First-principles data

Q: What does r²SCAN+rVV10 give for the reaction OH* + BuSH → SBu* + H2O (BuSH = butanethiol) on disordered RuO2 layer on Ru(0001), with 3.8 OH per nm² (a model of ruthenium's native oxide) (1.57 nm² cell) (remark: not checked against measurements; one patch of a glass that a learned potential made)?
A: The final-state energy with products adsorbed, relative to reactants at infinite separation is -2.13 eV.

Q: What does DFT-r2SCAN give for the C vacancy neighboring a P-for-C substitution in 4H-SiC (4H polytype, charge +1, on the C site with 4 Si at 1.89 Å and the C site with 4 Si at 1.88 to 1.90 Å, atom: C with 4 Si at 1.89 to 1.96 Å, 3.0 Å from the defect)?
A: The net Bader charge on C in the ground state is -2.64 e and the change in C Bader charge relative to the perfect crystal is 0.09 e.

Task: estimate the DFT-r2SCAN result for an O atom (bonded to 3 In; 2.98 Å from the defect) at interstitial H (charge -1; as a hydroxyl; nearest metals Ga at 2.5 Å, In at 2.6 Å, In at 2.8 Å, In at 2.9 Å and In at 3.0 Å) in amorphous In-Ga oxide (In:Ga = 1:1) (remark: not checked against measurements; a learned potential made the glass; metals trap two of the electrons, and in HSE06 such forms are almost never as stable as charge +1; includes a lasting rearrangement of the glass; without the cell's charged background, about 0.2 eV higher per unit of positive charge; with the core hole its sign may differ).
Answer: initial-state ΔBE(O 1s) vs. the O mean in the defect-free film -0.53 eV and initial-state ΔBE(O 1s) vs. the same atom without the defect -0.16 eV

Task: estimate the LC-ωPBE-D3(BJ)/SMD//B3LYP-D4 result for the cleavage of the Al–N bond by H3PO4 in water for the Al(OH)2(H2O)-NHAl(OH)2(H2O) cluster model of AlN (3 further explicit waters, etchant at 1 mol/L, a path on which the metal first binds the new group) (remark: this method missed its lab check; the change with temperature is unreliable; the metal has fewer neighbors than in many solids, so may react far more easily than its film; the metal may hold too few waters; ωB97M-V's barriers on metals are below measured ones; forms with a further bridge, which can be much lower, were left out).
Answer: base-10 logarithm of the per-bond Eyring rate in s⁻¹ at 80 °C and an etchant concentration of 1 mol L⁻¹ 4.5 and base-10 logarithm of the per-bond Eyring rate in s⁻¹ at 160 °C and an etchant concentration of 1 mol L⁻¹ 6.3

Task: estimate the DFT-r2SCAN result for the asymmetric 21.8° grain boundary (1 -5 3)/(1 -17 5) (Σ21) in fcc Rh.
Answer: V_exc per unit area 0.23 Å and nearest-neighbour Rh–Rh spacing (minimum) 2.41 Å

Task: estimate the HSE06 band edges on the r²SCAN+rVV10 line-up result for a short-circuited W(110)/Hf0.5Zr0.5O2(001)/W(110) capacitor with a polar Pca2_1 film (8 cation planes thick, ordered alloy, bcc W strained to fit the film, abrupt single-domain model, polarization counted from cubic fluorite, with 1/2 F added for each outermost cation at its top interface, polarized away from the top interface) (remark: this method missed its lab check).
Answer: n-type SBH (polarization away from the interface) 1.89 eV, n-type SBH (polarization into the interface) 2.32 eV, hole barrier height for polarization directed away from the interface 3.88 eV and hole barrier Φ_h at the interface with positive bound polarization charge 3.45 eV

Q: What does harmonic transition-state theory on RPBE//rev-vdW-DF2 give for the surface reaction H2* + Cl* → HCl* + H* on the Al/Ni-terminated NiAl(110) surface (remark: DFT didn't follow the whole path)?
A: The log10 of the forward rate constant in site⁻¹ s⁻¹ at 200 °C and unit coverages is 2.5, the log10 of the forward rate constant in site⁻¹ s⁻¹ at 300 °C and unit coverages is 3.9, the log10 of the forward rate constant in site⁻¹ s⁻¹ at 400 °C and unit coverages is 4.8 and the 300 °C reverse rate constant per site at unit coverages, log10(k/s⁻¹) is 8.9.

Q: What does r²SCAN+rVV10 give for the reaction AsH3(g) + H* → AsH2* + H2(g) (exchange with a surface group; the two bonds swap partners) at a surface Ge atom next to Si on Si(001)-(2×1):H (2.36 nm² cell) (remark: not checked against measurements)?
A: The activation energy from the adsorbed state is 1.87 eV, the TS energy vs. separated reactants is 1.69 eV, the activation energy of the reverse reaction starting from the adsorbed products is 2.20 eV and the overall energy barrier including desorption (largest rise from any state to a later one) is 1.87 eV.

Q: What does transition-state theory on HSE06-D3(BJ)//r²SCAN+rVV10 give for bis(ethylcyclopentadienyl)ruthenium adsorbed on a full inhibitor layer of (dimethylamino)trimethylsilane (bound by SiMe3(NMe2) + H* → SiC3H9* + C2H7N; 3.4 per nm²) on non-crystalline TiO2 with 4.1 surface OH groups per square nanometer (1.46 nm² cell, gas at 10 Pa) (remark: not checked against measurements; one patch of a glass that a learned potential made; with estimated vibrations)?
A: The log10 of the equilibrium fractional coverage by the intact molecule at 250 °C, ignoring reactions is -7.7.

Task: estimate the DLPNO-CCSD(T)/CBS//B3LYP-D4 plus ωB97M-V/SMD solvation result for the aqueous cleavage of the Si-N bond of SiCl(OH)2-NHSiH3 (a cluster model of nitride with leftover Cl) by acid hydrolysis with H3O⁺ (3 further explicit waters, etchant at 1 mol/L, an alternative to the lowest path found, associative path) (remark: this method missed its lab check; ωB97M-V's Si-N barriers are far below those from measured etch rates).
Answer: effective activation Gibbs energy at 25 °C (maximum rise above the lowest preceding minimum, reactants included) 71.4 kJ mol⁻¹

Task: estimate the ωB97M-V/C-PCM//B3LYP-D4 result for F⁻-induced Si–C bond rupture in Si(OH)3-CH2SiH3 (a molecular model of SiC or SiCO) in aqueous media (no further explicit waters, etchant at 1 mol/L, associative path) (remark: this method missed its lab check; B3LYP-D4 and ωB97M-V disagree, so the saddle may be misplaced; with so few waters the separated reactants lie too high, so the etchant seems too reactive).
Answer: effective activation Gibbs energy at 25 °C (maximum rise above the lowest preceding minimum, reactants included) 83.6 kJ mol⁻¹ and base-10 logarithm of the per-bond Eyring rate in s⁻¹ at 25 °C and an etchant concentration of 1 mol L⁻¹ -1.8

Task: estimate the r²SCAN on r²SCAN+rVV10 geometries result for a C atom (bonded to 2 O, and to 3 Ru of the surface) of intact adsorbed CO2 on bare Ru(0001) surface (coverage 0.99 per nm²).
Answer: C Bader charge (ground state) 1.30 e, C Bader charge (core-hole state, incl. hole charge) 0.29 e and screening electrons gained by the adsorbate with the core hole (Bader count, which overstates charge transfer) 1.00

Q: What does DFT-PBEsol give for the hop of a host Al atom into an adjacent Al vacancy in Os2Al3 (I4/mmm, #139) (2.78 Å jump with fractional vector 0, 0, 0.2, from the 2a Al site to the 4e Al site) (remark: not checked against measurements)?
A: The energy barrier E_b is 2.12 eV and the reverse migration barrier is 0.70 eV.

Task: estimate the ωB97M-V//ωB97X-D3(BJ) result for the unimolecular decomposition of the free Si2H3 cation to H + SiH2Si⁺ (parent molecule: disilenyl radical) (remark: not checked against measurements).
Answer: energy of dissociation at 0 K 3.14 eV

Q: What does PBE0-D3(BJ)//ωB97X-D3(BJ) give for ion-pair dissociation of gaseous MgBr into Mg⁺ and Br⁻ by electron impact (remark: not checked against measurements)?
A: The thermochemical onset at 0 K is 7.04 eV.

Q: What does DFT-r2SCAN give for an H atom (of a hydroxyl; nearest O at 0.991 and 1.68 Å; its O has In at 2.13 Å (which has 6 O), In at 2.35 Å (6 O), In at 2.63 Å (6 O)) at an O vacancy holding two H (charge +2; as one H on metal and a hydroxyl; the missing O was bonded to 3 In; nearest metals In at 1.8 Å, In at 2.5 Å, In at 2.7 Å, Zn at 3.3 Å and In at 3.5 Å) in amorphous InGaZnO_x (In/Ga/Zn molar ratio 3/1/1) (remark: such values missed their lab check, which had only other elements; a learned potential made the glass)?
A: The C_Q(²H) is 0.211 MHz and the asymmetry parameter η of the electric field gradient tensor is 0.07.

Q: What does HSE06-D3//r²SCAN+rVV10 give for MeSH adsorbed on diamond(100)-(2×1), with one H on each dimer atom (coverage 0.99 per nm², intact) (remark: not checked against measurements)?
A: The E_ads (negative for stable adsorption) is -0.26 eV.

Task: estimate the RPBE//rev-vdW-DF2 result for the surface reaction SiI* + H* → HI* + Si* on the Si-terminated NiSi2(111) surface.
Answer: activation energy relative to the separately adsorbed reactants 0.90 eV

Task: estimate the DFT-HSE06 result for the O vacancy in monoclinic HfO2 (P21/c, #14) (on the O site with 4 Hf neighbours at a mean 2.20 Å, net spin 1 μB at charge -1 and 2 μB at charge -2) (remark: the spin is unsure; from an extrapolated curve; such barriers missed their lab check, and real ones can be far lower).
Answer: classical electron capture barrier at charge -1 from the configuration coordinate diagram 0.14 eV and activation barrier for capture of an electron at charge -1, Marcus model 0.14 eV

Q: What does r²SCAN + dilute-defect thermodynamics with r²SCAN vibrations give for interstitial Sc in Al3Sc (Pm-3m, #221) (in an open site, not as a dumbbell, lowest such form found) (remark: not checked against measurements)?
A: The lg c_d at thermal equilibrium, 400 °C, stoichiometric material, c_d per lattice site is -30.4, the log10 of the equilibrium defect site fraction (per lattice site) at 400 °C, 0.2 at.% Al excess is -37.6 and the log10 of the equilibrium defect site fraction (per lattice site) at 400 °C, 0.2 at.% Sc excess is -23.6.

Task: estimate the r²SCAN+rVV10 result for Zr single atom + V_S(top) + V_S(bottom), nearest pair, in free-standing 1T-HfS2 monolayer (remark: this method missed its lab check; includes a lasting relaxation of the sheet).
Answer: energy of the transition state for crossing the sheet, with the free atom as zero -3.49 eV, E_f of the penetration transition state (μ_Zr = bulk Zr) 2.47 eV and E_TS for penetration vs. adatom on the pristine sheet 1.29 eV

Q: What does CCSD(T)//ωB97X-D3(BJ) give for the reaction CBrI2(g) + e⁻ → CBrI⁺(g) + I⁻(g) + e⁻ (remark: not checked against measurements)?
A: The thermochemical onset at 0 K is 7.26 eV.

Task: estimate the DFT-r2SCAN result for F at the Rh(111)/3C-SiC(111) coincidence interface with Si-terminated SiC (most stable interstitial site, one solute atom per 0.75 nm², matched at 4:3 surface cells, rotated by 30°, SiC strained by 0.7% and 0.7%) (remark: not checked against measurements; an idealized interface, with no sites tried inside the SiC).
Answer: impurity segregation energy with respect to the substitutional position in bulk Rh (negative = attractive) -0.99 eV

Task: estimate the harmonic transition-state theory on RPBE//rev-vdW-DF2 result for RhF6(ad) + H(ad) → RhF5(ad) + HF(ad) on RhSi(011) (MnP prototype, Si termination, b < a < c) (remark: only an estimate, as no saddle converged; further bonds break past the saddle).
Answer: log10 of the forward rate constant in site⁻¹ s⁻¹ at 200 °C and unit coverages -3.4, log10 of the forward rate constant in site⁻¹ s⁻¹ at 300 °C and unit coverages -0.5, log10 of the forward rate constant in site⁻¹ s⁻¹ at 400 °C and unit coverages 1.6 and 300 °C reverse rate constant per site at unit coverages, log10(k/s⁻¹) -9.3

Q: What does ωB97M-V/SMD//B3LYP-D4 give for the fourth intermediate in the aqueous cleavage of the Si-N bond of Si(NH2)2F-NHSiH3 (a cluster model of silicon nitride) by water (helped by H2PO4⁻) (3 further explicit waters, etchant at 1 mol/L, associative path; at this point: adduct)?
A: The Si–N(leaving group) Wiberg bond index is 0.81, the IAO charge on the central Si atom is 1.84 e, the intrinsic atomic orbital (IAO) charge of the departing nitrogen is -1.19 e and the Wiberg bond index of the newly formed Si–O bond is 0.74.

Task: estimate the DFT-HSE06 result for Au on Ga's site in InGaZnO4 (P2/m) (Ga and Zn ordered in rows, charge +1, spin 1/2, about Cs symmetry, nucleus: O with 1 Ga at 1.85 Å, 1 Au at 1.99 Å and 1 Zn at 2.04 Å, 3.42 Å from the atom with the most spin, mean of 2 alike) (remark: the sign means little, as η is near 1).
Answer: nuclear quadrupole coupling constant of ¹⁷O -7.45 MHz and η_Q 1

Task: estimate the ωB97M-V//ωB97X-D3(BJ) result for the gas-phase dissociation Ir(MeCp)(CO)⁻ → Ir(CO) + MeCp⁻ (remark: not checked against measurements).
Answer: energy of dissociation at 0 K 3.04 eV

Task: estimate the DLPNO-CCSD(T)/CBS//B3LYP-D4 plus ωB97M-V/SMD solvation result for the aqueous Si-Si bond oxidation reaction SiH(SiH3)F-SiH3 + H2O2 (cluster model of silicon) (3 further explicit waters, etchant at 1 mol/L, multistep oxidation) (remark: this method missed its lab check; in ωB97M-V/SMD it lies below a neighboring minimum, so is no barrier from that side).
Answer: Gibbs free energy difference ΔG at 25 °C of transition state 1 (Si-O formation accompanied by H transfer) with respect to the sum of the isolated reactants 54.0 kJ mol⁻¹

Q: What does r²SCAN + Boltzmann transport with electron-phonon scattering give for ZrCl (R-3m, #166) (remark: this method missed its lab check; without dispersion, so weakly bound layers or chains may lie too far apart; the lattice has imaginary phonons at 295 K in one or more functionals)?
A: The electrical resistivity due to phonon scattering at 295 K, current along a is 188 micro-ohm cm, the phonon-limited electrical resistivity along c at 295 K is 32600 micro-ohm cm, the phonon-limited electrical resistivity at 295 K from the direction-averaged conductivity is 282 micro-ohm cm and the carrier mean free path of the electrons at 295 K, as the ρλ product over the electron-phonon resistivity is 2.91 nm.

Q: What does CCSD(T)//ωB97X-D3(BJ) give for the gas-phase dissociative ionization e⁻ + ZrH3Cl → ZrH2Cl + H⁺ + 2 e⁻ (remark: not checked against measurements; a structure keeps a stray imaginary mode)?
A: The thermochemical onset at 0 K is 16.65 eV.

Q: What does rev-vdW-DF2 give for CO(ads) on O-precovered Mo(110) with an O areal density of 6.2 × 10^14 cm⁻² (1.12 nm² cell) (remark: this method missed its lab check on clean surfaces)?
A: The adsorption energy (negative values indicate binding) is -1.69 eV and the ΔΔE_ads vs. clean surface (positive = weaker binding) is 0.29 eV.

Task: estimate the LAK + Landauer transport result for the Σ73 (11 5 0)[001] symmetric tilt grain boundary in bcc W (remark: the same calculation in r2SCAN missed its lab check).
Answer: specific resistance 1.52 fΩ m², ⟨R⟩, average electron reflection probability 53.4 % and Landauer G/A 0.3511 ×10¹⁵ S/m²